Calculated properties

crystal; symmetry; functional; plasma energy ħω_p [eV]; √⟨v_F²⟩ [×10⁵ m/s]; resistivity–mean free path product (ρλ) [×10⁻¹⁶ Ω m²]; minimum plasma frequency [eV]; ω_p,max [eV]; product of bulk resistivity and mean free path (ρ_0λ) along the optimal axis [×10⁻¹⁶ Ω m²]
trigonal Cu2 Ga2 La1 Mg1; P-3m1, #164; r2SCAN; 4.72; 5.38; 12.7; 3.64; 5.18; 11.1